{"compound": "PdSe2F", "space_group": "No. 20", "system": "+3% axial strain in the [100] direction", "method": "PBEsol+DMFT", "largest paramagnetic-state d-shell local moment at long times [μ_B]": 0.146, "highest instantaneous on-site magnetic moment of the d electrons [μ_B]": 1.005, "quasiparticle mass enhancement": 1.177}
{"compound": "Ba2TiTaO6", "space_group": "No. 123", "system": "constrained to the Ba2ZrTaO6 lattice", "method": "PBEsol+DMFT", "largest paramagnetic-state d-shell local moment at long times [μ_B]": 0.636, "highest instantaneous on-site magnetic moment of the d electrons [μ_B]": 1.329, "quasiparticle mass enhancement": 2.237}
{"compound": "perovskite YRuO3", "system": "biaxially strained by +2.4% in the (010) plane", "method": "PBEsol+DMFT", "largest paramagnetic-state d-shell local moment at long times [μ_B]": 0.798, "highest instantaneous on-site magnetic moment of the d electrons [μ_B]": 1.421, "quasiparticle mass enhancement": 3.086}
{"compound": "ScFeGa5", "space_group": "No. 123", "method": "PBEsol+DMFT", "largest paramagnetic-state d-shell local moment at long times [μ_B]": 0.313, "highest instantaneous on-site magnetic moment of the d electrons [μ_B]": 1.719, "quasiparticle mass enhancement": 1.268}
{"compound": "TiTeH2", "space_group": "R-3m", "method": "PBEsol+DMFT", "largest paramagnetic-state d-shell local moment at long times [μ_B]": 0.075, "highest instantaneous on-site magnetic moment of the d electrons [μ_B]": 1.586, "quasiparticle mass enhancement": 1.127}
{"compound": "BaMnGe", "space_group": "P4/nmm", "system": "-3% biaxial strain in the (100) plane", "method": "PBEsol+DMFT", "largest paramagnetic-state d-shell local moment at long times [μ_B]": 3.487, "highest instantaneous on-site magnetic moment of the d electrons [μ_B]": 3.645}
{"compound": "Ta2NbW5", "space_group": "No. 115", "method": "PBEsol+DMFT", "largest paramagnetic-state d-shell local moment at long times [μ_B]": 0.057, "highest instantaneous on-site magnetic moment of the d electrons [μ_B]": 1.707, "quasiparticle mass enhancement": 1.013}
{"compound": "MgLaNi2As2", "space_group": "P-3m1", "method": "PBEsol+DMFT", "largest paramagnetic-state d-shell local moment at long times [μ_B]": 0.076, "highest instantaneous on-site magnetic moment of the d electrons [μ_B]": 0.940, "quasiparticle mass enhancement": 1.253}
{"compound": "RuSn", "space_group": "No. 194", "method": "PBEsol+DMFT", "largest paramagnetic-state d-shell local moment at long times [μ_B]": 0.162, "highest instantaneous on-site magnetic moment of the d electrons [μ_B]": 1.497, "quasiparticle mass enhancement": 1.200}
{"compound": "Co3Si", "space_group": "No. 221", "method": "PBEsol+DMFT", "largest paramagnetic-state d-shell local moment at long times [μ_B]": 0.469, "highest instantaneous on-site magnetic moment of the d electrons [μ_B]": 1.495, "quasiparticle mass enhancement": 1.825}
{"compound": "Fe3InAl2", "space_group": "No. 123", "method": "PBEsol+DMFT", "largest paramagnetic-state d-shell local moment at long times [μ_B]": 1.471, "highest instantaneous on-site magnetic moment of the d electrons [μ_B]": 2.108, "quasiparticle mass enhancement": 2.927}
{"compound": "anti-CdI2-type Ti2O", "space_group": "No. 164", "method": "PBEsol+DMFT", "largest paramagnetic-state d-shell local moment at long times [μ_B]": 0.082, "highest instantaneous on-site magnetic moment of the d electrons [μ_B]": 1.575, "quasiparticle mass enhancement": 1.222}